Calculated properties

Task: estimate the PBEsol on rescaled r2SCAN geometries result for interstitial S in Ti in P63/mmc (most stable site, S next to 6 Ti, S taken from H2S with release of H2) (remark: not checked against measurements).
Answer: solution energy without ZPE correction -1.78 eV and ΔE_sol (with r2SCAN ZPE correction) -1.84 eV

Q: What does PBEsol on r2SCAN geometries give for antimony on the niobium site in diniobium nitride (Nb2N) in P-31m (element-rich limits at μ_i = μ_i(pure element) or where a vacancy formation energy reaches zero, other compounds neglected) (remark: not checked against measurements)?
A: The dissolution energy of Sb from bulk Sb (Nb-rich) is 3.69 eV and the dissolution energy of Sb from bulk Sb (N-rich) is 2.09 eV.

Task: estimate the PBE0-D3(BJ) on r2SCAN+rVV10 geometries result for one CO2 molecule in amorphous phase of GeS2 (deepest energy well in a single cell, centered 3.14 Å from the closest atom of the undisturbed matrix, with a closest contact of 3.13 Å between O and S) (remark: not checked against measurements; a learned potential made the glass).
Answer: gas insertion energy E_ins (w.r.t. the free gas, negative for binding) -0.40 eV

Q: What does r2SCAN+rVV10 on r2SCAN geometries give for amorphous SiO2 with one OH group to six Si, containing one interstitial Ni atom (q = -1, midgap Fermi level, mean over the most stable site in each supercell) (remark: not checked against measurements; the glass is a bond-switching model; the glass settled further in some cells)?
A: The solution energy referenced to bulk Ni is 4.04 eV and the E_sol (ref. free Ni atom) is -0.80 eV.

Task: estimate the PBEsol on r2SCAN geometries result for cadmium in an interstitial position in ditungsten carbide (W2C) in P-31m (remark: not checked against measurements).
Answer: solution energy of Cd relative to bulk Cd 7.05 eV

Task: estimate the PBEsol on r2SCAN geometries result for lithium on the silicon site in ruthenium monosilicide (RuSi) in Pm-3m (remark: not checked against measurements; may not be converged with the cell's size).
Answer: defect formation energy of dissolved Li, chemical potentials fixed by bulk Li and bulk Si -0.42 eV

Q: What does PBEsol on r2SCAN geometries give for cadmium on the titanium site in Ti2AlN (titanium aluminum nitride) in P63/mmc (remark: not checked against measurements)?
A: The defect formation energy of dissolved Cd, chemical potentials fixed by bulk Cd and bulk Ti is 3.61 eV.

Task: estimate the r2SCAN meta-GGA result for lithium on the niobium site in niobium disilicide (NbSi2) in P6222 (element-rich limits at μ_i = μ_i(pure element) or where a vacancy formation energy reaches zero, other compounds neglected) (remark: not checked against measurements).
Answer: dissolution energy of Li from bulk Li (Nb-rich) 2.68 eV and dissolution energy of Li from bulk Li (Si-rich) 1.08 eV

Task: estimate the RPBE on r2SCAN geometries result for Nb on Ta's site in TaSi2 in P6222 (rich limits set by the pure elements or spontaneous vacancies, ignoring other compounds) (remark: not checked against measurements).
Answer: dissolution energy of Nb from bulk Nb (Ta-rich) -0.26 eV and dissolution energy of Nb from bulk Nb (Si-rich) -1.59 eV

Task: estimate the optB86b-vdW on r2SCAN geometries result for zinc on the tantalum site in TiTaN2 (titanium tantalum nitride) in I41/amd (ordered alloy) (remark: not checked against measurements).
Answer: defect formation energy of dissolved Zn, chemical potentials fixed by bulk Zn and bulk Ta 2.30 eV

Q: What does r2SCAN meta-GGA give for tantalum on the aluminum site in rhodium aluminide (RhAl) in Pm-3m (element-rich limits at μ_i = μ_i(pure element) or where a vacancy formation energy reaches zero, other compounds neglected) (remark: not checked against measurements; may not be converged with the cell's size)?
A: The dissolution energy of Ta from bulk Ta (Rh-rich) is -0.17 eV and the dissolution energy of Ta from bulk Ta (Al-rich) is 1.61 eV.

Task: estimate the r2SCAN meta-GGA result for interstitial Cr in Ti3SiC2 in P63/mmc (remark: not checked against measurements).
Answer: solution energy of Cr relative to bulk Cr 2.02 eV

Task: estimate the r2SCAN+rVV10 on r2SCAN geometries result for amorphous GeSe with one added Ru atom (defect charge 0, energetically preferred site of each cell, arithmetic mean over cells) (remark: not checked against measurements; a learned potential made the glass).
Answer: solution energy referenced to bulk Ru -0.58 eV and E_sol (ref. free Ru atom) -7.25 eV

Q: What does RPBE on r2SCAN geometries give for niobium on the nickel site in intermetallic Ni2Al3 in P-3m1 (remark: not checked against measurements; may not be converged with the cell's size)?
A: The defect formation energy of dissolved Nb, chemical potentials fixed by bulk Nb and bulk Ni is 3.51 eV.

Q: What does r2SCAN meta-GGA give for tantalum on the titanium site in titanium disilicide (TiSi2) in Cmcm (element-rich limits at μ_i = μ_i(pure element) or where a vacancy formation energy reaches zero, other compounds neglected) (remark: not checked against measurements)?
A: The dissolution energy of Ta from bulk Ta (Ti-rich) is 0.46 eV and the dissolution energy of Ta from bulk Ta (Si-rich) is -0.95 eV.

Q: What does r2SCAN meta-GGA give for tungsten on the molybdenum site in trimolybdenum silicide (Mo3Si) in Pm-3n (element-rich limits at μ_i = μ_i(pure element) or where a vacancy formation energy reaches zero, other compounds neglected) (remark: not checked against measurements)?
A: The dissolution energy of W from bulk W (Mo-rich) is 0.36 eV and the dissolution energy of W from bulk W (Si-rich) is -0.08 eV.

Task: estimate the PBEsol on r2SCAN geometries result for an extra Mo atom in amorphous Al3O3N (charge +2, Fermi level at mid-gap, mean over cells' lowest sites) (remark: not checked against measurements; a learned potential made the glass).
Answer: solution energy referenced to bulk Mo 3.54 eV and E_sol (ref. free Mo atom) -3.58 eV

Q: What does optB86b-vdW on r2SCAN geometries give for substitutional rhodium in silver (Ag) in Fm-3m (remark: not checked against measurements)?
A: The solution energy of Rh relative to bulk Rh is 0.57 eV.

Q: What does PBEsol on r2SCAN geometries give for an Sb atom dissolved interstitially in amorphous SiBCN with 8% H content (q = +1, midgap Fermi level, mean over the most stable site in each supercell) (remark: not checked against measurements; the glass is a bond-switching model; the guest binds to a flaw of the glass in some cells; the glass settled further in some cells; charge or spin leaves the guest in some cells; this method may prefer other sites)?
A: The solution energy referenced to bulk Sb is 1.89 eV and the E_sol (ref. free Sb atom) is -1.21 eV.

Task: estimate the optB86b-vdW on r2SCAN geometries result for zinc on the carbon site in tungsten carbide (WC) in P-6m2 (element-rich limits at μ_i = μ_i(pure element) or where a vacancy formation energy reaches zero, other compounds neglected) (remark: not checked against measurements).
Answer: dissolution energy of Zn from bulk Zn (W-rich) 6.19 eV and dissolution energy of Zn from bulk Zn (C-rich) 6.68 eV

Q: What does PBEsol on r2SCAN geometries give for amorphous GeS2 with one added W atom (defect charge 0, energetically preferred site of each cell, arithmetic mean over cells) (remark: not checked against measurements; a learned potential made the glass; the guest binds to a flaw of the glass in some cells)?
A: The solution energy referenced to bulk W is -1.13 eV and the E_sol (ref. free W atom) is -10.28 eV.

Q: What does optB86b-vdW on r2SCAN geometries give for Zr on Sc's site in ScAl in Pm-3m (remark: not checked against measurements)?
A: The defect formation energy of dissolved Zr, chemical potentials fixed by bulk Zr and bulk Sc is 0.28 eV.

Q: What does r2SCAN+rVV10 on r2SCAN geometries give for an extra Cs atom in amorphous La2O3 (charge +1, Fermi level at mid-gap, mean over cells' lowest sites) (remark: not checked against measurements; a learned potential made the glass; the glass settled further in some cells)?
A: The solution energy referenced to bulk Cs is -0.95 eV and the E_sol (ref. free Cs atom) is -1.71 eV.

Task: estimate the optB86b-vdW on r2SCAN geometries result for Bi on Al's site in TiAl3 in I4/mmm (the lowest of the inequivalent sites) (remark: not checked against measurements).
Answer: defect formation energy of dissolved Bi, chemical potentials fixed by bulk Bi and bulk Al 1.22 eV